Task: estimate the r²SCAN result for Zn2MoO4(TeO3) (P21, No. 4).
Answer: specific heat at constant volume at 298 K 0.452 J/g·K